Calculated properties

With HSE06, we obtain for the (110) surface of PtNi5 in P4/mmm (5.5 Å film) (remark: doubtful: it includes the strain energy of another functional's geometry) a surface formation energy of 1.50 J/m².
Calculations on a perovskite GdTiO₃(001) slab (5.3 Å film) with PBEsol yield a surface formation energy of 1.34 J/m².
With HSE06, we obtain for a CdSn₄Te₅(100) slab in I4/m (9.8 Å film) (remark: doubtful: it includes the strain energy of another functional's geometry) a surface formation energy of 0.20 J/m².
Calculations on a Zr₂TaFe(110) slab in P4mm (10.9 Å film) with PET-OMat-S (machine-learned potential) yield a surface formation energy of 1.56 J/m².
With PBEsol, we obtain for the (110) surface of Fe3Pt2Ni5 in P4/mmm (3.7 Å film) a surface formation energy of 2.47 J/m².
With HISS, we obtain for a Cu₂Si(10-10) slab in P-62m (21.9 Å film) (remark: doubtful: it includes the strain energy of another functional's geometry) a surface formation energy of 1.20 J/m².
With MACE-MPA-0 (machine-learned potential), we obtain for a MoCoNi₂(001) slab in Cmcm (6.2 Å film) a surface formation energy of 2.34 J/m².
Calculations on the (100) surface of ZrSbSe in Immm (7.5 Å film) with LDA (remark: doubtful: it includes the strain energy of another functional's geometry) yield a surface formation energy of 1.32 J/m².
With HSE06, we obtain for an YMn₂GeSi(100) slab in I4mm (7.7 Å film) (remark: doubtful: it includes the strain energy of another functional's geometry) a surface formation energy of 1.62 J/m².
Calculations on a Sc₃HfCu₂(110) slab in P4/mmm (4.5 Å film) with HSEsol+SOC (remark: doubtful: it includes the strain energy of another functional's geometry) yield a surface formation energy of 1.36 J/m².
Calculations on the (100) surface of Mg2Rh2Si in P4/mbm (6.1 Å film) with HSE06 (remark: doubtful: it includes the strain energy of another functional's geometry) yield a surface formation energy of 1.95 J/m².
Calculations on an Al₂PAs(100) slab in Pmn2₁ (7.9 Å film) with PBEsol yield a surface formation energy of 0.80 J/m².